Calculated properties

P21/c monoclinic ZrO2 with 3.12% Al and 3.12% Gd cation-site substitution and 1.56% compensating O-site vacancies, stress-free, one quasi-random Zr30AlGdO63 cell; DFT (LDA) (remark: not checked against measurements); shortest edge of the pseudocubic cell 5.096 Å; middle edge of the pseudocubic cell 5.174 Å; longest edge of the pseudocubic cell 5.231 Å
CuAl in C2/m, no. 12, (110) surface, outer planes as cut: Al/Al/Cu/Al at depths of 0.0/0.5/0.9/1.3 Å, axes: 12.1 × 4.1 × 6.9 Å; optB88-vdW//rev-vdW-DF2 (remark: not checked against measurements); surface energy (at mid-range chemical potentials) 1.5 J/m2